Computed values

Formula; Case; Theory; Computed band gap [eV]
Ti₅Ru₃; slab model of the (110) surface, about 9 Å thick, with Fe for the outermost Ru; SOGGA; 0.00